At the GGA-PBEsol level, Mg7Ge7C2N12 in P-1 (middle pair) shows a minimum C–C separation of 3.278 Å. At the GGA-PBE level, Y₂Sc₄In₂CN₇ in Fdd2 (far pair) shows a minimum C–C separation of 5.727 Å. At the r²SCAN level, Sc₆Ga₂CN₇ in R3̄m (middle pair) shows a minimum C–C separation of 4.258 Å.